## W3MoS2Se6 [P3m1]
rVV10 results
remark: without LO-TO splitting
highest phonon wavenumber at q = 0 (without LO–TO splitting): 397 cm-1

## CaTiNi2 [P4/mmm]
MS-PBEl results
calculated energy band gap: 0.0 eV

## SrLaAg2As2 [P-3m1]
DFT-HSE06 results
bulk elastic modulus: 62 GPa

## AlMoSiN [P6_3mc]
DFT-PBEsol results
bulk elastic modulus: 192 GPa

## Pd6Au2CdAg3 [I4mm]
TM results
density of electronic states g(E) within roughly 0.4 eV on either side of the Fermi level: 0.565 states/eV per atom

## CaMgSbCl [R-3m], at the lattice parameters of CaMgAsCl
rVV10 results
lowest ω_opt(Γ) (< 0 if imaginary): 68.99 cm-1

## BaZnAsF [P4/nmm]
rev-vdW-DF2 results
remark: doubtful: it includes the strain energy of another functional's geometry
E_f: -1.9 eV per atom

## Mg3Zn5Ge4 [P-43m]
r²SCAN-L results
volume: 19 A^3/atom

## scheelite-type CaMoO4 [I4_1/a], under uniaxial strain of +1% in the [001] direction
DFT-r2SCAN results
average lateral strain: -0.227 %

## Ni2B [I4/mcm], under uniaxial strain of +2.4% in the [001] direction
TPSS results
density of electronic states g(E) within roughly 0.2 eV on either side of the Fermi level: 0.581 states/eV per atom

## RbVBr3 [P63/mmc]
PBEsol+SOC results
remark: not the ground state
net magnetization: 0.6 μ_B/atom

## Ca3SiO [Imma], -1% isotropic strain within the (001) plane
DFT-r2SCAN results
total energy per atom referenced to zero strain: 1.973 meV atom⁻¹
mean in-plane normal stress in the tension-positive convention: -1.545 GPa